Calculated properties

| compound | symmetry | system | functional | remark | result |
|---|---|---|---|---|---|
| interstitial hydrogen in amorphous InGaZnO₄ | - | q = -1, d(H–In) = 1.85 Å, 1.90 Å, d_min(H···O) = 2.59 Å | r²SCAN | a learned potential made the glass; this method's wavenumbers just missed their lab check | maximum harmonic vibrational wavenumber of H 1517 cm⁻¹; H Bader charge -0.42 e |
| bare TiN(100) surface | - | tricarbonyl(cycloheptatriene)molybdenum adsorbed on a full inhibitor layer of butanal (bound by butanal → C4H7O* + ½ H2; 5.6 per nm²), less one molecule per cell,, simulation cell cross-section 1.78 nm² | transition-state theory on r2SCAN+rVV10 | not checked against measurements; with estimated vibrations | Arrhenius Ea for molecular desorption at 250 °C 0.55 eV; log10 of the prefactor of molecular desorption in s⁻¹ at 250 °C 17.9; log10(k_des/s⁻¹) for molecular desorption at 150 °C 11.3; log10(k_des/s⁻¹) for molecular desorption at 250 °C 12.6 |
| the gas-phase reaction SiMe3(NMe2) + H2O → SiMe3(OH) + HNMe2 | - | - | CCSD(T)//PBE0-D3(BJ) | not checked against measurements | enthalpy of reaction at 298 K -43.4 kJ/mol |
| HN(CH3)2 adsorbed on Si-terminated TaSi2(10-12) | - | - | r2SCAN+rVV10//rev-vdW-DF2 | the same calculation in rev-vdW-DF2 missed its lab check on binding energies | adsorption Gibbs free energy ΔG_ads(T, p) at T = 200 °C and p = 10 Pa, harmonic approximation -0.01 eV; adsorption Gibbs free energy ΔG_ads(T, p) at T = 300 °C and p = 10 Pa, harmonic approximation 0.24 eV; adsorption Gibbs free energy ΔG_ads(T, p) at T = 400 °C and p = 10 Pa, harmonic approximation 0.48 eV |
| separation of the isolated, weakly bound cluster anion CHCl₂I⁻ into CCl₂I and H⁻ | - | - | ωB97M-V//ωB97X-D3(BJ) | not checked against measurements | E_diss at 0 K 4.68 eV |
| osmium | P6₃/mmc, no. 194 | isolated 1.9 nm thick (101̄0) slab, 16 atomic planes, top and bottom Os-terminated and truncated 0.79 Å above the next plane, [0001] transport at 300 K | RPBE on rescaled r2SCAN geometries | not checked against measurements; functionals differ widely on its moments | ballistic conductance per unit width at E − EF = -0.2 eV 25.7 G₀/nm; ballistic conductance per unit width at E − EF = -0.1 eV 24.5 G₀/nm; ballistic conductance per unit width at E − EF = +0.1 eV 23.7 G₀/nm; ballistic conductance per unit width at E − EF = +0.2 eV 25.0 G₀/nm |
| a-SiO₂ carrying 1.4 free OH nm⁻² | - | ligand transfer O* + Hhfac → O-H* + hfac*, which hands hfac to a top Si atom (originally bonded to 4 O), 1.45 nm^2 surface supercell | RPBE//r2SCAN+rVV10 | not checked against measurements; one patch of a glass that a learned potential made; other bonds change too; the site is in a strained three-membered ring; the surface is metastable, as it has a lower form | product energy with respect to the separated reactants -0.04 eV |
| vacuum-separated ZrO₂ (211) slab containing 2 cation planes and constructed from the antipolar orthorhombic structure (space group Pbca) | - | indices based on a 10.1 × 5.3 × 5.1 Å unit cell, bare surfaces | r2SCAN+rVV10 | not checked against measurements; it may have no barrier to the lower form; only metastable; the k-mesh can miss a band edge | energy from the valence band maximum to the vacuum level (average of both surfaces) 6.92 eV; electron affinity referenced to the mean vacuum level of the two surfaces 2.94 eV; calculated electronic band gap (counting any surface states) 3.99 eV |
| wz-AlN:Ca,Ta with 16.7% Ca and 8.33% Ta as percentages of all cation sites | - | zero external stress, single Al₃₆Ca₈Ta₄N₄₈ SQS cell, lowest-lying free (unconstrained) switching path found, 48-f.u. cell | HSE06 on r2SCAN+rVV10 geometries | not checked against measurements | switching barrier Eb 68.1 meV per formula unit |
| Si dangling bond (backed by three Si) with added OH near the interface of nitrided SiO2 on Si(001) | - | Si side of interface 1, d = 1.4 Å | HISS | one site in one model; shallow levels aren't counted; a lower structure may be missing | stable charge state throughout the Si band gap 0.00 e |
| Si0.5Ge0.5(100)-(2×1), with one Cl on each dimer atom, after adsorbing 6.5 O per nm² | - | removal of one surface atom as SiCl(g), 1.23 nm² cell | RPBE//r2SCAN+rVV10 | not checked against measurements; a rebuilt layer, which a real surface needn't reach; an upper bound; one random arrangement of the alloy | removal energy at the easiest site found, with any ligands taken from the surface 4.13 eV |
| rupture of the B–O bond of B(OH)F-OSi(OH)₃ (a molecular model of borosilicate glass) by the OH⁻ anion in water | - | microsolvated by 3 extra waters, 1 mol/L etchant, associative route | DLPNO-CCSD(T)/CBS//B3LYP-D4 plus ωB97M-V/SMD solvation | this method missed its lab check | Gibbs free energy of the reactant complex relative to the separated reactants at 25 °C -31.5 kJ/mol; Gibbs free energy of the first transition state (B-O bond formation and H transfer) relative to the separated reactants at 25 °C -10.3 kJ/mol; relative Gibbs energy of the intermediate adduct (25 °C, separated reactants taken as zero) -68.9 kJ/mol; ΔG‡(TS2) with respect to the separated reactants for B–O bond scission at 25 °C -1.7 kJ/mol; Gibbs free energy of the product complex relative to the separated reactants at 25 °C -58.3 kJ/mol |
| sinoite (disilicon dinitride oxide) | - | N on the O site neighboring N on the O site, q = +2, point group C1, approximately Cs | r²SCAN | - | bond length r(N–N) in the defect center 1.264 Å; total spin moment m_spin 0 μB |
| added Zn atom in a-CaMgSi₂O₆ | - | mean over the most stable site of each cell | PBEsol on r2SCAN geometries | not checked against measurements; a learned potential made the glass | (0/2+) level relative to the valence band maximum 2.84 eV |
| Al-terminated θ-CuAl2(001) under a thin melt-quenched TiN layer | - | overlayer of 44 atoms/nm², configurational average (n = 2), 144 Å² surface supercell | r2SCAN + Boltzmann transport | this method missed its lab check on pure metals; a learned potential made the layer; so thin a layer can crystallize, which makes the result depend on the cell | drift-momentum loss fraction 1 − p on electron scattering (specular = 0) 0.656; (ρ − ρ_bulk)·d per surface of a thick film 13.04 μΩ cm nm |
| the reaction cyclo[CH(CH2CH3)CH2CH2CH2CH2CH2]* → cyclo[C(CH2CH3)CH2CH2CH2CH2CH2]* + H* on Mo(321) | - | - | harmonic transition-state theory on r2SCAN+rVV10//rev-vdW-DF2 | the same calculation in rev-vdW-DF2 missed its lab check on barriers | log10 kf(200 °C) in s⁻¹ 5.8; log10 kf(300 °C) in s⁻¹ 7.0; log10 kf(400 °C) in s⁻¹ 7.9; log10 of the reverse rate constant in s⁻¹ at 300 °C, per site at unit coverages 0.7; log10 of the reactive sticking coefficient at 300 °C -0.2 |
| substrate-free HfO₂ film 5 cation layers thick, cut parallel to the (100) plane of the monoclinic P21/c crystal | - | no adsorbates | LDA on r2SCAN+rVV10 geometries | not checked against measurements | surface energy σ (mean of both faces) 2.29 J m⁻²; E − E(bulk monoclinic P21/c) 778.7 meV per cation; absolute difference in E_vac between the top and bottom surfaces 0.21 eV |
| diamond cubic silicon | - | substitutional Ni, charge -1, spin 1/2, about Cs symmetry, nucleus: Si with 1 Ni at 2.23 Å and 3 Si at 2.31 to 2.40 Å, 2.23 Å from the atom with the most spin | HSE06 | not the lowest state that a search found; the ground state is unsure; the isotropic part lacks core polarization | ²⁹Si a_iso 31.9 MHz; ²⁹Si dipolar hyperfine coupling T (A∥ = a_iso + 2T) 3.59 MHz |
| CH₃CH(CH₃)N* → CH₃C(CH₃)N* + H* on the Si-terminated CoSi₂(111) surface | - | - | optB88-vdW//rev-vdW-DF2 | not checked against measurements | reaction energy at infinite separation of the adsorbed species -0.49 eV |
| clean NiSi(010) surface (indexed in Pnma with b as the shortest axis) | - | F atom (in F3Si; bonded to Si; one of 3 alike) of reacted SiF4 (split into F3Si (on Si) and F (on Si)), surface concentration Γ = 0.89 nm⁻² | PBEsol ΔSCF on r2SCAN+rVV10 geometries | its lab check passed, but had no case like this; the thin slab distorts; the surface is metastable, as it has a lower form; other products may be lower | binding energy Eb of the fluorine 1s level with respect to the Fermi energy after calibration to one experimental line 685.98 eV |
| monoclinic ZrO2(010) between TiN(001) electrodes with 5.5 more O per nm² | - | O atom (bonded to 1 Ti at 1.78 Å and 1 Zr at 2.04 Å with an angle of 149°; 2.0 Å from the defect's centre; 2.0 Å into the monoclinic ZrO2(010) from the electrode's outer plane) at a Ti vacancy (in the electrode's outer plane) in a stack | LAK ΔSCF on r2SCAN geometries | atoms' shifts narrowly missed their lab check; one small model of the interface; includes a wider rearrangement of the stack; atoms move off their sites; the shift's zero is unsure by a few tenths of an eV | O 1s binding energy minus its mean over atoms 3 to 5.5 Å from the metal in monoclinic ZrO₂(010) without the defect -0.25 eV |
| amorphous In₂O₃ | - | In atom (bonded to 7 O; 3.60 Å from the defect) at an O vacancy holding one H (charge +1; as H on metal; the missing O was bonded to 3 In; nearest metals In at 1.9 Å, In at 2.0 Å, In at 2.9 Å, In at 3.6 Å and In at 3.7 Å) | LAK on r2SCAN geometries | such values missed their lab check, which had only other elements; a learned potential made the glass | ¹¹⁵In C_Q 127 MHz |
| gas-phase reaction Si(CH3)3(NHSi(CH3)3) + cyclo[NHSiH2NHSiH2] → Si(CH3)3(NHSiH2NHSiH2NHSi(CH3)3) | - | second reactant: a molecular model of a silazane ring of two Si; surface modeled: silicon nitride | ωB97M-V//ωB97X-D3(BJ) | - | Eckart tunnelling correction κ for the highest-energy TS at 100 °C 1; Eckart tunnelling correction κ for the highest-energy TS at 200 °C 1; Eckart tunnelling correction κ for the highest-energy TS at 300 °C 1; Eckart tunnelling correction κ for the highest-energy TS at 400 °C 1 |
| amorphous Si3N4 with 4.3 NH2 and 4.3 NH per nm² | - | bis(cyclopentadienyl)dimethylhafnium adsorbed on a full inhibitor layer of acetylacetone (enol) (bound by Hacac + NH2* → C5H7O2* + NH3; 3.4 per nm²), 1.16 nm² cell | transition-state theory on r2SCAN+rVV10 | not checked against measurements; one patch of a glass that a learned potential made; the slab has a lower form; with estimated vibrations | Arrhenius Ea for molecular desorption at 250 °C 0.64 eV; log10 of the prefactor of molecular desorption in s⁻¹ at 250 °C 17.8; log10(k_des/s⁻¹) for molecular desorption at 150 °C 10.1; log10(k_des/s⁻¹) for molecular desorption at 250 °C 11.6; log10(k_des/s⁻¹) for molecular desorption at 350 °C 12.6 |
| cyclo[CCHCHCHCH](a) → cyclo[CCCHCHCH](a) + H(a) step on a NbSi₂(101̄2) slab with Si termination | - | - | RPBE//rev-vdW-DF2 | not checked against measurements; the surface itself rearranges | reaction energy at infinite separation of the adsorbed species -0.28 eV |
| otherwise H-covered Ge(110) | - | reaction AsCl3(g) → AsCl2* + Cl* (dissociative adsorption) at two bonded surface atoms (bare Ge and bare Ge), 1.36 nm² cell | RPBE//r2SCAN+rVV10 | not checked against measurements | E_ads before reaction (negative = bound) 0.22 eV; E_rxn (product vs. separated reactants) -0.89 eV |
| gaseous Sn(NEtMe)⁻ | - | triplet, anion of: (ethylmethylamido)tin | ωB97M-V//ωB97X-D3(BJ) | the singlet is spin-contaminated, so the true gap is probably about twice this | relative electronic energy of the singlet (triplet = 0) 0.12 eV |
| the Σ33 (714)[11-2] symmetric tilt grain boundary in bcc Ta | - | - | r²SCAN | not checked against measurements | Griffith work of fracture of the perfect crystal on the boundary planes 5.58 J m⁻² |
| the gas-phase reaction [AlMe2(NH2)]2 → 2 AlMe2(NH2) | - | - | a collision-limit estimate on PBE0-D3(BJ) | not checked against measurements | log10 of an upper bound on the high-pressure rate constant in s⁻¹ at 200 °C -6.3; log10 of an upper bound on the high-pressure rate constant in s⁻¹ at 300 °C -1.7; log10 of an upper bound on the high-pressure rate constant in s⁻¹ at 400 °C 1.4 |
| MoSi₂ (C11b), (413) twin boundary | - | - | PBEsol | not checked against measurements | grain boundary energy per unit area 2.190 J m⁻² |
| Zr₉Pt₁₁ | I4/m, no. 87 | after r2SCAN structural relaxation | HSE06 | - | mean Fermi velocity vF 3.46 ×10⁵ m/s |
| clean ruthenium (0001) surface | - | reaction [C4H8S]H* + RuO4 → [C4H8S]ORuO2(OH)* at a full inhibitor layer of butanethiol (bound by BuSH → C4H9S* + ½ H2; 5.7 per nm²), at a gas pressure of 10 Pa, in a 1.57 nm² simulation cell | transition-state theory on optB88-vdW//r2SCAN+rVV10 | not checked against measurements; each molecule is taken to wait as the bound ion; with estimated vibrations | log10(k_−1/s⁻¹) for the reverse step at 250 °C -3.9; log10 of the reaction probability per surface collision at 250 °C -5.9 |